First-principles data

compound & space group & system & method & median mean free path (MFP) of heat-conducting phonons [nm] & median group speed of heat-conducting phonon modes [km s⁻¹] & median phonon lifetime (heat-carrying modes) [ps] \\
\hline
BaSc2S4 & Pnma & at 300 K & DFT-r2SCAN & 31 & 2.8 & 10 \\
α-magnesium hydride & - & 300 K & DFT-r2SCAN & 40 & 4.8 & 8.4 \\
Ti2VO6 & Pnnm & at 300 K & r2SCAN+U & 29 & 3.9 & 6.5 \\
Sb$_3$O$_4$Cl & P2/c & 300 K & DFT-r2SCAN & 6.5 & 1.8 & 4.1 \\
Cu2ZnO4 & I41/a & at 300 K & DFT-r2SCAN & 52 & 3.0 & 13 \\
wurtzite indium antimonide & - & 600 K & r2SCAN+rVV10 & 62 & 1.8 & 25 \\
B2 MnNi & Pm-3m & 600 K & DFT-r2SCAN & 14 & 2.9 & 4.8 \\
CuSeO$_4$·H$_2$O & P-1 & 300 K & DFT-r2SCAN & 17 & 2.4 & 6.3 \\
GeSb (germanium antimonide) & C2/m & 300 K & r2SCAN+rVV10 & 67 & 1.6 & 37 \\
Li$_3$CeSb$_2$ & P-3m1 & 600 K & DFT-r2SCAN & 23 & 2.4 & 10 \\
Sr$_2$LaNbN$_4$ & Pmn2$_1$ & 300 K & DFT-r2SCAN & 59 & 2.6 & 20 \\
CuGe$_2$P$_3$ & Cc & 600 K & DFT-r2SCAN & 130 & 3.1 & 38 \\
Cs$_3$Mo$_2$Br$_9$ & P6$_3$/mmc & 300 K & r2SCAN+U+rVV10 & 9.8 & 1.3 & 6.8 \\
BaFe$_2$(P$_2$O$_7$)$_2$ & C2/c & 600 K & r2SCAN+U & 1.5 & 2.0 & 0.86 \\
Y$_2$Pd$_2$O$_7$ & Fd-3m & 300 K & DFT-r2SCAN & 140 & 3.8 & 41 \\
Zn4BeS5 & I-4m2 & at 600 K & DFT-r2SCAN & 96 & 3.0 & 26 \\
BaYCuCoO$_5$ & P4mm & 600 K & r2SCAN+U & 6.0 & 2.8 & 2.5 \\
LiBC (lithium borocarbide) & P6$_3$/mmc & 300 K & DFT-r2SCAN & 42 & 9.5 & 6.8 \\
Ca(PF6)F & P-1 & at 300 K & DFT-r2SCAN & 4.5 & 2.6 & 2.0 \\
Cu$_2$ZnSnSe$_2$S$_2$ & Fmm2 & 300 K & DFT-r2SCAN & 200 & 2.3 & 79 \\
Mg$_2$NiCr$_3$S$_8$ & R-3m & 300 K & DFT-r2SCAN & 53 & 3.4 & 12 \\
inverse perovskite lithium barium fluoride & - & 300 K & DFT-r2SCAN & 5.4 & 2.5 & 2.3 \\
Sc$_2$Se$_3$ (scandium(III) selenide) & R-3m & 600 K & r2SCAN+rVV10 & 13 & 2.3 & 5.7 \\
MgSb$_2$Se$_4$ & C2/m & 300 K & r2SCAN+rVV10 & 24 & 1.8 & 12 \\